Computed values

1. monoclinic Ga3B2As4Sb (Cm): PET-MAD-S 1.6 (machine-learned potential) elastic Debye temperature 392.9 K
2. tetragonal AgZn2InS4 (I-42m): r²SCAN+D3(BJ) calculated smallest direct gap 1.564 eV